| crystal | symmetry | system | method | remark | result |
|---|---|---|---|---|---|
| ZrCo2Si2 | I4/mmm | (111) single crystal, transport along [1-10], fully diffuse surface scattering (p = 0) | r²SCAN + a Boltzmann size-effect model | not checked against measurements; its bulk resistivity comes from a calculation that missed its lab check | square-wire resistivity at 295 K (5 nm wide) 51.0 μΩ cm; square-wire resistivity at 295 K (10 nm wide) 34.5 μΩ cm; square-wire resistivity at 295 K (20 nm wide) 25.7 μΩ cm |
| δ-AuSn | P63/mmc | monocrystalline, zero surface specularity, mean over crystallographic orientations | r²SCAN + a Boltzmann size-effect model | not checked against measurements; its bulk resistivity comes from a calculation that missed its lab check | square-wire resistivity at 295 K (5 nm wide) 33.7 μΩ cm; square-wire resistivity at 295 K (10 nm wide) 22.5 μΩ cm; square-wire resistivity at 295 K (20 nm wide) 16.9 μΩ cm; square-wire resistivity at 295 K (50 nm wide) 13.7 μΩ cm |
| Cu2As | P4/nmm | (110) single crystal, in-plane transport perpendicular to [1-10], fully diffuse surface scattering (p = 0) | r²SCAN + a Boltzmann size-effect model | not checked against measurements; its bulk resistivity comes from a calculation that missed its lab check | square-wire resistivity at 295 K (5 nm wide) 49.5 μΩ cm; square-wire resistivity at 295 K (10 nm wide) 32.7 μΩ cm; square-wire resistivity at 295 K (20 nm wide) 24.5 μΩ cm |
| B2 RhAl | - | monocrystalline, zero surface specularity, mean over crystallographic orientations | PBEsol + a Boltzmann size-effect model | not checked against measurements; its bulk resistivity comes from a calculation that missed its lab check | square-wire resistivity at 295 K (5 nm wide) 38.5 μΩ cm; square-wire resistivity at 295 K (10 nm wide) 22.2 μΩ cm; square-wire resistivity at 295 K (20 nm wide) 13.7 μΩ cm; square-wire resistivity at 295 K (50 nm wide) 8.19 μΩ cm |
| HfNi2Si2 | I4/mmm | averaged over orientations, single crystal with fully diffuse surfaces | RPBE + a Boltzmann size-effect model | not checked against measurements; its bulk resistivity comes from a calculation that missed its lab check | square-wire resistivity at 295 K (5 nm wide) 35.4 μΩ cm; square-wire resistivity at 295 K (10 nm wide) 24.6 μΩ cm; square-wire resistivity at 295 K (20 nm wide) 19.2 μΩ cm; square-wire resistivity at 295 K (50 nm wide) 16.1 μΩ cm |
| MnP-type NiSi | Pnma | (101) top surface, current in that plane and perpendicular to [010], single crystal with fully diffuse surfaces | r²SCAN + a Boltzmann size-effect model | not checked against measurements; its bulk resistivity comes from a calculation that missed its lab check | square-wire resistivity at 295 K (5 nm wide) 40.0 μΩ cm; square-wire resistivity at 295 K (10 nm wide) 24.2 μΩ cm; square-wire resistivity at 295 K (20 nm wide) 16.2 μΩ cm |
| half-Heusler MgAuSn | - | (110) single crystal, transport along [1-10], fully diffuse surface scattering (p = 0) | r²SCAN + a Boltzmann size-effect model | not checked against measurements; its bulk resistivity comes from a calculation that missed its lab check | square-wire resistivity at 295 K (5 nm wide) 32.7 μΩ cm; square-wire resistivity at 295 K (10 nm wide) 19.8 μΩ cm; square-wire resistivity at 295 K (20 nm wide) 13.2 μΩ cm |
| Ca2MgPd2 | Immm | (110) single crystal, transport along [1-11], fully diffuse surface scattering (p = 0) | r²SCAN + a Boltzmann size-effect model | not checked against measurements; its bulk resistivity comes from a calculation that missed its lab check | square-wire resistivity at 295 K (5 nm wide) 42.4 μΩ cm; square-wire resistivity at 295 K (10 nm wide) 25.1 μΩ cm; square-wire resistivity at 295 K (20 nm wide) 16.3 μΩ cm |
| Pt7Cu | Fm-3m | monocrystalline, zero surface specularity, mean over crystallographic orientations | PBEsol + a Boltzmann size-effect model | not checked against measurements; its bulk resistivity comes from a calculation that missed its lab check | square-wire resistivity at 295 K (5 nm wide) 18.2 μΩ cm; square-wire resistivity at 295 K (10 nm wide) 13.1 μΩ cm; square-wire resistivity at 295 K (20 nm wide) 10.5 μΩ cm; square-wire resistivity at 295 K (50 nm wide) 8.95 μΩ cm |
| Zr2Al | I4/mcm | monocrystalline, zero surface specularity, mean over crystallographic orientations | r²SCAN+SOC + a Boltzmann size-effect model | not checked against measurements; its bulk resistivity comes from a calculation that missed its lab check | square-wire resistivity at 295 K (5 nm wide) 72.3 μΩ cm; square-wire resistivity at 295 K (10 nm wide) 58.4 μΩ cm; square-wire resistivity at 295 K (20 nm wide) 51.8 μΩ cm; square-wire resistivity at 295 K (50 nm wide) 48.1 μΩ cm |
| Cu2Al3 | P-3m1 | (0001) top surface, current in that plane and perpendicular to [11-20], single crystal with fully diffuse surfaces | r²SCAN + a Boltzmann size-effect model | not checked against measurements; its bulk resistivity comes from a calculation that missed its lab check | square-wire resistivity at 295 K (5 nm wide) 34.6 μΩ cm; square-wire resistivity at 295 K (10 nm wide) 20.3 μΩ cm; square-wire resistivity at 295 K (20 nm wide) 13.0 μΩ cm |
| cubic Laves phase Al2Sc | - | (110) single crystal, transport along [1-10], fully diffuse surface scattering (p = 0) | r²SCAN + a Boltzmann size-effect model | not checked against measurements; its bulk resistivity comes from a calculation that missed its lab check | square-wire resistivity at 295 K (5 nm wide) 41.9 μΩ cm; square-wire resistivity at 295 K (10 nm wide) 28.9 μΩ cm; square-wire resistivity at 295 K (20 nm wide) 22.2 μΩ cm |
| epsilon-Cu3Sn | Pmmn | top-surface normal (100), J in the surface plane, J ⊥ [001], single crystal, p = 0, b > a setting | r²SCAN + a Boltzmann size-effect model | not checked against measurements; its bulk resistivity comes from a calculation that missed its lab check | square-wire resistivity at 295 K (5 nm wide) 22.9 μΩ cm; square-wire resistivity at 295 K (10 nm wide) 14.6 μΩ cm; square-wire resistivity at 295 K (20 nm wide) 10.3 μΩ cm |
| CrB-type VB | - | (101) single crystal, in-plane transport perpendicular to [10-1], fully diffuse surface scattering (p = 0) | r²SCAN + a Boltzmann size-effect model | not checked against measurements; its bulk resistivity comes from a calculation that missed its lab check | square-wire resistivity at 295 K (5 nm wide) 29.7 μΩ cm; square-wire resistivity at 295 K (10 nm wide) 19.2 μΩ cm; square-wire resistivity at 295 K (20 nm wide) 13.8 μΩ cm |
| NbRh3 | P63/mmc | monocrystalline, zero surface specularity, mean over crystallographic orientations | r²SCAN+SOC + a Boltzmann size-effect model | not checked against measurements; its bulk resistivity comes from a calculation that missed its lab check | square-wire resistivity at 295 K (5 nm wide) 31.0 μΩ cm; square-wire resistivity at 295 K (10 nm wide) 21.1 μΩ cm; square-wire resistivity at 295 K (20 nm wide) 16.1 μΩ cm; square-wire resistivity at 295 K (50 nm wide) 13.1 μΩ cm |
| 4H hexagonal Ag | - | (10-10) single crystal, transport along [-12-10], fully diffuse surface scattering (p = 0) | r²SCAN + a Boltzmann size-effect model | not checked against measurements | square-wire resistivity at 295 K (5 nm wide) 13.4 μΩ cm; square-wire resistivity at 295 K (10 nm wide) 8.03 μΩ cm; square-wire resistivity at 295 K (20 nm wide) 5.19 μΩ cm |
| γ-MoNi3 | - | top-surface normal (111), J ∥ [10-1], single crystal, p = 0, b > a setting | r²SCAN + a Boltzmann size-effect model | not checked against measurements; its bulk resistivity comes from a calculation that missed its lab check | square-wire resistivity at 295 K (5 nm wide) 121 μΩ cm; square-wire resistivity at 295 K (10 nm wide) 84.8 μΩ cm; square-wire resistivity at 295 K (20 nm wide) 66.9 μΩ cm |
| CaNi2Si2 | I4/mmm | (001) single crystal, transport along [100], fully diffuse surface scattering (p = 0) | r²SCAN + a Boltzmann size-effect model | not checked against measurements; its bulk resistivity comes from a calculation that missed its lab check | square-wire resistivity at 295 K (5 nm wide) 30.0 μΩ cm; square-wire resistivity at 295 K (10 nm wide) 21.8 μΩ cm; square-wire resistivity at 295 K (20 nm wide) 17.6 μΩ cm |
| LaPt | Cmcm | (011) single crystal, in-plane transport perpendicular to [100], fully diffuse surface scattering (p = 0) | r²SCAN + a Boltzmann size-effect model | not checked against measurements; its bulk resistivity comes from a calculation that missed its lab check | square-wire resistivity at 295 K (5 nm wide) 52.4 μΩ cm; square-wire resistivity at 295 K (10 nm wide) 37.5 μΩ cm; square-wire resistivity at 295 K (20 nm wide) 30.1 μΩ cm |
| CuS2 | Pnnm | (011) top surface, current in that plane and perpendicular to [100], single crystal with fully diffuse surfaces | r²SCAN + a Boltzmann size-effect model | not checked against measurements; its bulk resistivity comes from a calculation that missed its lab check | square-wire resistivity at 295 K (5 nm wide) 56.9 μΩ cm; square-wire resistivity at 295 K (10 nm wide) 40.5 μΩ cm; square-wire resistivity at 295 K (20 nm wide) 32.6 μΩ cm |
| breithauptite (NiSb) | P63/mmc | averaged over orientations, single crystal with fully diffuse surfaces | r²SCAN+SOC + a Boltzmann size-effect model | not checked against measurements; its bulk resistivity comes from a calculation that missed its lab check | square-wire resistivity at 295 K (5 nm wide) 29.1 μΩ cm; square-wire resistivity at 295 K (10 nm wide) 18.8 μΩ cm; square-wire resistivity at 295 K (20 nm wide) 13.6 μΩ cm; square-wire resistivity at 295 K (50 nm wide) 10.5 μΩ cm |
| orthorhombic ScRuSi | - | (110) single crystal, in-plane transport perpendicular to [001], fully diffuse surface scattering (p = 0) | r²SCAN + a Boltzmann size-effect model | not checked against measurements; its bulk resistivity comes from a calculation that missed its lab check | square-wire resistivity at 295 K (5 nm wide) 149 μΩ cm; square-wire resistivity at 295 K (10 nm wide) 127 μΩ cm; square-wire resistivity at 295 K (20 nm wide) 117 μΩ cm |
| LiIrAl2 | Fm-3m | (110) single crystal, transport along [1-10], fully diffuse surface scattering (p = 0) | r²SCAN + a Boltzmann size-effect model | not checked against measurements; its bulk resistivity comes from a calculation that missed its lab check | square-wire resistivity at 295 K (5 nm wide) 25.7 μΩ cm; square-wire resistivity at 295 K (10 nm wide) 17.8 μΩ cm; square-wire resistivity at 295 K (20 nm wide) 13.7 μΩ cm |
| MoPt | Pmma | (111) top surface, current along [1-10], single crystal with fully diffuse surfaces | r²SCAN + a Boltzmann size-effect model | not checked against measurements; its bulk resistivity comes from a calculation that missed its lab check | square-wire resistivity at 295 K (5 nm wide) 32.4 μΩ cm; square-wire resistivity at 295 K (10 nm wide) 23.7 μΩ cm; square-wire resistivity at 295 K (20 nm wide) 19.3 μΩ cm |
| epsilon1-Cu3Ge | Pmmn | (111) top surface, current in that plane and perpendicular to [10-1], single crystal with fully diffuse surfaces, with the a axis shorter than b | r²SCAN + a Boltzmann size-effect model | not checked against measurements; its bulk resistivity comes from a calculation that missed its lab check | square-wire resistivity at 295 K (5 nm wide) 26.2 μΩ cm; square-wire resistivity at 295 K (10 nm wide) 16.8 μΩ cm; square-wire resistivity at 295 K (20 nm wide) 12.0 μΩ cm |
| B19 MoIr | Pmma | (010) top surface, current in that plane and perpendicular to [100], single crystal with fully diffuse surfaces | r²SCAN + a Boltzmann size-effect model | not checked against measurements; its bulk resistivity comes from a calculation that missed its lab check; the phonons aren't converged | square-wire resistivity at 295 K (5 nm wide) 28.8 μΩ cm; square-wire resistivity at 295 K (10 nm wide) 19.6 μΩ cm; square-wire resistivity at 295 K (20 nm wide) 15.2 μΩ cm |
| 2H Cu3Al martensite | - | top-surface normal (010), J in the surface plane, J ⊥ [100], single crystal, p = 0, b > a setting | r²SCAN + a Boltzmann size-effect model | not checked against measurements; its bulk resistivity comes from a calculation that missed its lab check | square-wire resistivity at 295 K (5 nm wide) 21.5 μΩ cm; square-wire resistivity at 295 K (10 nm wide) 13.7 μΩ cm; square-wire resistivity at 295 K (20 nm wide) 9.46 μΩ cm |
| Pd3In | Pm-3m | monocrystalline, zero surface specularity, mean over crystallographic orientations | RPBE + a Boltzmann size-effect model | not checked against measurements; its bulk resistivity comes from a calculation that missed its lab check | square-wire resistivity at 295 K (5 nm wide) 34.6 μΩ cm; square-wire resistivity at 295 K (10 nm wide) 23.6 μΩ cm; square-wire resistivity at 295 K (20 nm wide) 17.8 μΩ cm; square-wire resistivity at 295 K (50 nm wide) 14.3 μΩ cm |
| CrB-type YSi | - | monocrystalline, zero surface specularity, mean over crystallographic orientations | PBEsol + a Boltzmann size-effect model | not checked against measurements; its bulk resistivity comes from a calculation that missed its lab check | square-wire resistivity at 295 K (5 nm wide) 109 μΩ cm; square-wire resistivity at 295 K (10 nm wide) 72.5 μΩ cm; square-wire resistivity at 295 K (20 nm wide) 54.6 μΩ cm; square-wire resistivity at 295 K (50 nm wide) 44.4 μΩ cm |
| LiPd | P-6m2 | (0001) single crystal, in-plane transport perpendicular to [11-20], fully diffuse surface scattering (p = 0) | r²SCAN + a Boltzmann size-effect model | not checked against measurements; its bulk resistivity comes from a calculation that missed its lab check | square-wire resistivity at 295 K (5 nm wide) 19.2 μΩ cm; square-wire resistivity at 295 K (10 nm wide) 10.6 μΩ cm; square-wire resistivity at 295 K (20 nm wide) 6.27 μΩ cm |
| Rh2Si | Pnma | (010) single crystal, transport along [100], fully diffuse surface scattering (p = 0) | r²SCAN + a Boltzmann size-effect model | not checked against measurements; its bulk resistivity comes from a calculation that missed its lab check | square-wire resistivity at 295 K (5 nm wide) 91.1 μΩ cm; square-wire resistivity at 295 K (10 nm wide) 75.2 μΩ cm; square-wire resistivity at 295 K (20 nm wide) 67.4 μΩ cm |
| AgAuZn2 | Fm-3m | (110) top surface, current in that plane and perpendicular to [1-10], single crystal with fully diffuse surfaces | r²SCAN + a Boltzmann size-effect model | not checked against measurements; its bulk resistivity comes from a calculation that missed its lab check | square-wire resistivity at 295 K (5 nm wide) 23.0 μΩ cm; square-wire resistivity at 295 K (10 nm wide) 14.8 μΩ cm; square-wire resistivity at 295 K (20 nm wide) 10.6 μΩ cm |